DFT results

formula; case; theory; remark; minimum principal value of the onsite force-constant tensor Φ_ii of the magnesium atom [eV/Å²]; on-site IFC of Mg (intermediate axis) [eV/Å²]; on-site spring constant k_max of magnesium in the direction of greatest stiffness [eV/Å²]
zinc-blende GeSi; substitutional Mg on the Ge site, ordered model, neutral, 2 unpaired electrons; DFT-PBEsol; rough, as its electronic state depends on the k-points; 5.8; 5.8; 7.9